Calculations on a free-standing 2D crystal of Nb$_{3}$S$_{4}$ (space group P-3m1) (1 monolayer) with DFT-LDA yield an electronic density of states near the Fermi level (within about 0.2 eV) of 0.288 states/eV per atom. With r²SCAN, we obtain for the neutral F vacancy (V$_{F}$) (7-fold site) in Ba$_{4}$CaF$_{10}$ (space group I4/m) (30-atom supercell) a total magnetization of the cell of 1 μ_B and a largest atomic spin magnetic moment of 0.042 μ_B. With r²SCAN+D3(BJ), we obtain for Nb$_{9}$AlB$_{17}$ (space group Cm) (middle dopant–dopant configuration) (remark: doubtful: it includes the strain energy of another functional's geometry) an energy change ΔE on forming the pair from isolated defects of -0.465 eV. Calculations on the Ir$_{2}$Co$_{5}$ (001) surface (space group C2/m) (11.2 Å thick) with GGA-PBEsol yield a spin polarisation of the electronic states near the Fermi level of -10.29 % and a largest atomic spin magnetic moment of 1.682 μ_B. With HSE, we obtain for the La$_{2}$I$_{5}$ (110) surface (space group P2$_{1}$/m) (7.7 Å thick) a calculated bandgap of 0.93 eV. Calculations on NaAsS2 (space group C2/c) with GGA-PBEsol yield a softest optical mode frequency at q = 0 (negative if unstable) of 63.64 1/cm. With GGA-PBEsol, we obtain for a neutral C interstitial (C$_{i}$) in VTaC$_{2}$ (space group P3) (36-atom supercell) an electronic density of states near the Fermi level (within about 0.4 eV) of 0.498 states/eV per atom. Calculations on a neutral S-on-Ga antisite (S$_{Ga}$) in Mg$_{2}$Ga$_{2}$S$_{5}$ (space group P-3m1) (36-atom supercell) with r²SCAN+rVV10 yield a calculated largest gap near E$_{F}$ of 1.170 eV and a calculated E$_{gap}$ (HOMO-LUMO) of 0.000 eV.